Simulation summary

With r2SCAN, we obtain for scheelite-type strontium tungsten oxide a static relative permittivity of 8.7. Experimentally, SrWO4 (I41/a) has a static permittivity of 7.9 (ceramic, microwave frequency). Calculations on La₃AlO₆ [Cmc2₁] with r2SCAN yield a static relative permittivity of 17.3. With r2SCAN, we obtain for LiHgB₃O₆ [P2₁/c] a static relative permittivity of 5.2. Calculations on Pr₄Sc₃Rh₅O₁₈ [P2₁/c] with r2SCAN yield a static relative permittivity of 21.6. With r2SCAN+rVV10, we obtain for Janus SnSeS [P3m1] a static relative permittivity of 14.9. Calculations on KLi₅Se₃ [Amm2] with r2SCAN+rVV10 yield a static relative permittivity of 7.4. With r2SCAN+rVV10, we obtain for Ag₂GaBSe₄ [Pc] a static relative permittivity of 10.3. Calculations on LiAuSe [Cmcm] with HSE06 yield a static relative permittivity of 8.6. With r2SCAN+rVV10, we obtain for 2H-tungsten(IV) selenide a static relative permittivity of 11.9. Experimentally, WSe2 (P63/mmc) has a static permittivity of 9 (along c). Calculations on Tl₃NbTe₄ [I-43m] with r2SCAN+rVV10 yield a static relative permittivity of 21.4. With r2SCAN, we obtain for AlSbTe [Pnma] a static relative permittivity of 11.3. Calculations on vanadium dioxide fluoride (VO₂F) [Cc] with r2SCAN+rVV10 yield a static relative permittivity of 12.8.